Simulation summary

According to DFT-HSE06, the silicon-titanium pair (Si_Hf–Ti_Hf) in zircon-type hafnium(IV) silicate (charge +1, spin 1/2, about C1 symmetry, nucleus: O with 1 Si at 1.56 Å and 1 Hf at 2.01 Å, 2.63 Å from the atom with the most spin) has a PAW-sphere p spin population of the atom of 0.040 electrons.
According to DFT-HSE06, the carbon-carbon pair (C_N–C_N) in c-boron nitride (charge +1, spin 1/2, about C2v symmetry, nucleus: N with 4 B at 1.54 to 1.57 Å, 2.43 Å from the atom with the most spin, mean of 2 alike) has a PAW-sphere p spin population of the atom of 0.061 electrons.
According to DFT-HSE06, aluminum-site gold in aluminium nitride (charge +2, spin 1, about C3v symmetry, nucleus: N with 3 Al at 1.89 to 1.92 Å and 1 Au at 2.09 Å, with the most spin, mean of 3 alike) has a PAW-sphere p spin population of the atom of 0.289 electrons.
At the DFT-HSE06 level, S on O's site next to Sc on Hf's site in monoclinic HfO2 (P21/c) (charge 0, spin 1/2, on the O site with 3 Hf at a mean 2.08 Å, about C1 symmetry, nucleus: O with 3 Hf at 2.07 to 2.13 Å, 2.62 Å from the atom with the most spin) (remark: this charge is never the stable one) shows a PAW-sphere p spin population of the atom of 0.018 electrons.
At the DFT-HSE06 level, the manganese-hydrogen pair (Mn_Ga–H_i) in gallium mononitride (charge 0, spin 5/2, about C3v symmetry, nucleus: N with 4 Ga at 1.99 to 2.00 Å and 1 Mn at 2.46 Å, 2.46 Å from the atom with the most spin) shows a PAW-sphere p spin population of the atom of 0.037 electrons.
According to DFT-HSE06, the hafnium-sulfur pair (Hf_Si–S_O) in α-quartz silicon(IV) oxide (charge -1, spin 1/2, about C1 symmetry, nucleus: O with 2 Si at 1.60 to 1.64 Å, 3.46 Å from the atom with the most spin) (remark: this charge is never the stable one) has a PAW-sphere p spin population of the atom of 0.017 electrons.
At the DFT-HSE06 level, the carbon-chlorine pair (C_Al–Cl_O) in α-aluminum(III) oxide (R-3c) (charge +1, spin 1/2, about C1 symmetry, nucleus: O with 1 C at 1.41 Å and 3 Al at 1.90 to 2.17 Å, 1.41 Å from the atom with the most spin) shows a PAW-sphere p spin population of the atom of 0.035 electrons.
At the DFT-HSE06 level, zirconium-site platinum in baddeleyite (zirconium(IV) oxide) (charge +1, spin 1/2, about C1 symmetry, nucleus: O with 1 Pt at 1.93 Å and 2 Zr at 2.34 to 2.38 Å, with the most spin) shows a PAW-sphere p spin population of the atom of 0.520 electrons.